Computed values

## Na2SiTeO6 [R3]
r²SCAN results
volume: 11 Å³/atom

## MoBrF2 [C2/m]
r2SCAN+rVV10 results
energy of formation: -1.9 eV/atom